First-principles data

(110) facet of MgF2, ligand transfer F* + AlCl(CH3)2 → CH3* + AlFCl(CH3), which hands CH3 to a top Mg atom (originally bonded to 5 F), 1.58 nm² cell | r2SCAN+rVV10 (remark: the saddle may be that of another motion) | C-Mg separation at the saddle point (bond formed in the reaction) 2.16 Å | Al-F separation at the saddle point (bond formed in the reaction) 1.81 Å | aluminum-carbon distance in the transition-state geometry, for the bond that breaks 3.38 Å | lower bound on the barrier's imaginary frequency along the reaction coordinate at the transition state 46 cm^-1